{"compound": "clean Mo(110) surface", "system": "MoCl5 adsorbed on a full inhibitor layer of pyridine (bound by pyridine → C5H4N* + ½ H2; 4.6 per nm²), less one molecule per cell,, 1.54 nm² cell", "method": "r²SCAN+rVV10", "remark": "the adsorbed precursor is ionized, so this holds only at about one per cell", "shortest distance from the molecule's Cl to the surface's Mo [Å]": 3.49, "Δz of the precursor's Mo from the undisturbed layer's top heavy atom, positive above it [Å]": 1.6, "sum of the Bader net atomic charges over the adsorbed molecule [e]": -0.99}